With rev-vdW-DF2, we obtain for the elementary step *AlCl + *H → *Al + *HCl over Rh(111) a r(Al···Cl) of the scissile bond in the transition structure of 3.93 angstrom, a length of the forming Cl-H bond in the transition state of 1.39 angstrom, a magnitude of the TS imaginary frequency with the slab atoms held fixed of 77 cm^-1, a transition-state net Bader charge of the adsorbate of 1.09 e and a zero-point energy contribution to the forward activation barrier of -0.06 eV.